β-tin | PBE+D3(BJ) | density of states N(E) averaged over approximately EF ± 0.2 eV: 0.469 states/eV per atom | average Fermi velocity: 12.87 10⁵ m/s
Fe₆ZnGe (space group P2/m) | GGA-PBE | density of states N(E) averaged over approximately EF ± 0.2 eV: 0.667 states/eV per atom | spin polarization around the Fermi energy: -13.30 % | largest local magnetic moment (spin contribution): 2.479 Bohr magnetons
AuBr (space group Fm-3m) | GGA-PBE | density of states N(E) averaged over approximately EF ± 0.2 eV: 0.402 states/eV per atom | average Fermi velocity: 4.336 10⁵ m/s
TiPt₂Se₆ (space group P-3m1) | DFT-LDA | density of states N(E) averaged over approximately EF ± 0.2 eV: 0.286 states/eV per atom
ordered Cd₀.₅Hg₀.₅Te (space group P-6m2), pressure: 2 GPa | revTPSS (remark: doubtful) | density of states N(E) averaged over approximately EF ± 0.2 eV: 0.211 states/eV per atom
Ca2FeNbO6 (space group P4/mmm) | r2SCAN meta-GGA | density of states N(E) averaged over approximately EF ± 0.2 eV: 0.184 states/eV per atom | spin polarization around the Fermi energy: -18.21 % | largest local magnetic moment (spin contribution): 3.798 Bohr magnetons
CsCl-type CoGa, biaxial ε∥ = +2%, (110) plane | GGA-PBE | density of states N(E) averaged over approximately EF ± 0.2 eV: 0.644 states/eV per atom | average Fermi velocity: 2.651 10⁵ m/s | total energy per atom referenced to zero strain: 8.468 meV per atom | average in-plane stress (σxx + σyy)/2 (tensile > 0): 5.583 GPa
LuNiC₂ (space group Amm2) | r2SCAN meta-GGA | density of states N(E) averaged over approximately EF ± 0.2 eV: 0.237 states/eV per atom | average Fermi velocity: 4.376 10⁵ m/s
TaTiN (space group P4/nmm), biaxial ε∥ = -1%, (100) plane | r2SCAN meta-GGA | density of states N(E) averaged over approximately EF ± 0.2 eV: 0.806 states/eV per atom | total energy per atom referenced to zero strain: 2.790 meV per atom | average in-plane stress (σxx + σyy)/2 (tensile > 0): -3.461 GPa
1T-TiSe2 (space group P-3m1), at 2 GPa | vdW-DF-C09 | density of states N(E) averaged over approximately EF ± 0.2 eV: 0.289 states/eV per atom | average Fermi velocity: 4.300 10⁵ m/s
Ti₄VCN₄ (space group Immm), biaxial ε∥ = +1.6%, (001) plane | GGA-PBEsol | density of states N(E) averaged over approximately EF ± 0.2 eV: 0.479 states/eV per atom | total energy per atom referenced to zero strain: 9.030 meV per atom | average in-plane stress (σxx + σyy)/2 (tensile > 0): 9.568 GPa
MnFePdNi (space group P4mm) | revTPSS | density of states N(E) averaged over approximately EF ± 0.2 eV: 0.635 states/eV per atom | average Fermi velocity: 3.842 10⁵ m/s | spin polarization around the Fermi energy: -52.97 % | largest local magnetic moment (spin contribution): 3.617 Bohr magnetons
AlMoCo₆ (space group P4/mmm) | GGA-PBE | density of states N(E) averaged over approximately EF ± 0.2 eV: 1.260 states/eV per atom | spin polarization around the Fermi energy: -25.31 % | largest local magnetic moment (spin contribution): 0.760 Bohr magnetons
NbW₂Mo₃ (space group C2/m), biaxial ε∥ = -1.6%, (001) plane | DFT-LDA | density of states N(E) averaged over approximately EF ± 0.2 eV: 0.479 states/eV per atom | average in-plane stress (σxx + σyy)/2 (tensile > 0): -9.028 GPa
Pb2CoHgO4 (space group P4/mmm) | GGA-PBEsol | density of states N(E) averaged over approximately EF ± 0.2 eV: 0.534 states/eV per atom | spin polarization around the Fermi energy: -44.89 % | largest local magnetic moment (spin contribution): 1.215 Bohr magnetons
Zr₂W₂C₃ (space group R3m), biaxial ε∥ = -0.5%, (0001) plane | GGA-PBEsol | density of states N(E) averaged over approximately EF ± 0.2 eV: 0.424 states/eV per atom | total energy per atom referenced to zero strain: 0.869 meV per atom | average in-plane stress (σxx + σyy)/2 (tensile > 0): -2.355 GPa
NiZnN₂Cl₂ (space group Amm2) | r2SCAN meta-GGA | density of states N(E) averaged over approximately EF ± 0.2 eV: 0.397 states/eV per atom
SnPb₄C₃Ge₂ (space group P3m1) | PW91 | density of states N(E) averaged over approximately EF ± 0.2 eV: 0.410 states/eV per atom
TaNbAsP (space group Imm2), under +6.75% shear between [001] and [010] | WC (remark: doubtful) | density of states N(E) averaged over approximately EF ± 0.2 eV: 0.115 states/eV per atom
NiAl₂ (space group I4/mmm), under +4.5% shear between [001] and [100] | GGA-PBEsol | density of states N(E) averaged over approximately EF ± 0.2 eV: 0.269 states/eV per atom | average Fermi velocity: 7.773 10⁵ m/s | total energy per atom referenced to zero strain: 9.421 meV per atom | tangential stress: 5.147 GPa
YZnIn (space group Imma), under uniaxial strain of +3% in the [010] direction | revPBE | density of states N(E) averaged over approximately EF ± 0.2 eV: 0.794 states/eV per atom | total energy per atom referenced to zero strain: 5.261 meV per atom | uniaxial tensile stress (negative in compression): 2.474 GPa
Co4HfZrSi4 (space group C2/m), +5.4% shear strain between [001] and [010] | GGA-PBE | density of states N(E) averaged over approximately EF ± 0.2 eV: 0.561 states/eV per atom | total energy per atom referenced to zero strain: 16.26 meV per atom | tangential stress: 7.167 GPa
ordered Mg₀.₇₅Zn₀.₂₅ (space group Pm-3m) | r2SCAN meta-GGA | density of states N(E) averaged over approximately EF ± 0.2 eV: 0.377 states/eV per atom | average Fermi velocity: 11.15 10⁵ m/s
WSiC₂ (space group P3m1) | SCAN | density of states N(E) averaged over approximately EF ± 0.2 eV: 0.260 states/eV per atom | average Fermi velocity: 4.768 10⁵ m/s